DFT results

1. C6H6CuN2O4 in C2/c: r²SCAN+rVV10 elastic constant (C44) 15.1 GPa, elastic constant (C55) 6.7 GPa, elastic constant (C66) 34.0 GPa, elastic constant (C15) -2.9 GPa, elastic constant (C25) -7.5 GPa, elastic constant (C35) -6.3 GPa
2. GeOSe in P21/c: r²SCAN+rVV10 elastic constant (C11) 20.3 GPa, elastic constant (C12) 8.4 GPa, elastic constant (C13) 19.8 GPa, elastic constant (C22) 42.3 GPa, elastic constant (C23) 9.6 GPa, elastic constant (C33) 88.2 GPa
3. Sc12NbC7 in R-3: r²SCAN elastic constant (C15) -3.9 GPa
4. SrMg3TiN4 in Cm: r²SCAN elastic constant (C44) 60.2 GPa, elastic constant (C55) 84.0 GPa, elastic constant (C66) 75.6 GPa, elastic constant (C15) 3.4 GPa, elastic constant (C25) -0.6 GPa, elastic constant (C35) 5.0 GPa
5. FePd6Te in P4/mmm: r²SCAN elastic constant (C11) 200 GPa, elastic constant (C12) 141 GPa, elastic constant (C13) 142 GPa, elastic constant (C33) 185 GPa, elastic constant (C44) 48.4 GPa, elastic constant (C66) 64.2 GPa
6. La2Y3In4 in P21/c: r²SCAN elastic constant (C11) 86.8 GPa, elastic constant (C12) 46.3 GPa, elastic constant (C13) 33.7 GPa, elastic constant (C22) 85.7 GPa, elastic constant (C23) 34.6 GPa, elastic constant (C33) 95.0 GPa
7. SrFe(PO4)F2 in P21/c: r²SCAN+U elastic constant (C11) 197 GPa, elastic constant (C12) 68.2 GPa, elastic constant (C13) 68.1 GPa, elastic constant (C22) 127 GPa, elastic constant (C23) 54.9 GPa, elastic constant (C33) 166 GPa
8. Ba3Al2Si2 in Immm: r²SCAN elastic constant (C11) 94.0 GPa, elastic constant (C12) 14.3 GPa, elastic constant (C13) 18.8 GPa, elastic constant (C22) 67.8 GPa, elastic constant (C23) 24.0 GPa, elastic constant (C33) 62.1 GPa
9. Ni4Sb3Te5 in R3: r²SCAN elastic constant (C11) 143 GPa, elastic constant (C12) 48.8 GPa, elastic constant (C13) 58.8 GPa, elastic constant (C33) 136 GPa, elastic constant (C44) 53.5 GPa, elastic constant (C14) 5.4 GPa
10. CoNiB in Fmmm: r²SCAN elastic constant (C44) 110 GPa, elastic constant (C55) 123 GPa, elastic constant (C66) 127 GPa
11. Ti3N in R-3c: r²SCAN elastic constant (C11) 282 GPa, elastic constant (C12) 109 GPa, elastic constant (C13) 104 GPa, elastic constant (C33) 302 GPa, elastic constant (C44) 90.8 GPa, elastic constant (C14) -21.9 GPa
12. BaSb2S4 in P21/c: r²SCAN+rVV10 elastic constant (C11) 58.8 GPa, elastic constant (C12) 26.6 GPa, elastic constant (C13) 19.3 GPa, elastic constant (C22) 52.8 GPa, elastic constant (C23) 23.7 GPa, elastic constant (C33) 52.5 GPa
13. ScAlSe3 in Ama2: r²SCAN+rVV10 (remark: elastically unstable) elastic constant (C44) -5.6 GPa, elastic constant (C55) 29.9 GPa, elastic constant (C66) 13.1 GPa
14. Sc4TiGa5 in P4/mmm: r²SCAN (remark: elastically unstable) elastic constant (C11) 92.5 GPa, elastic constant (C12) 97.7 GPa, elastic constant (C13) 74.0 GPa, elastic constant (C33) 112 GPa, elastic constant (C44) 71.5 GPa, elastic constant (C66) 76.3 GPa
15. columbite-type NiNb2O6: r²SCAN+U elastic constant (C44) 80.5 GPa, elastic constant (C55) 96.1 GPa, elastic constant (C66) 74.1 GPa
16. CuBr2 in C2/m: r²SCAN+rVV10 elastic constant (C11) 28.2 GPa, elastic constant (C12) 12.6 GPa, elastic constant (C13) 7.1 GPa, elastic constant (C22) 107 GPa, elastic constant (C23) 10.7 GPa, elastic constant (C33) 25.9 GPa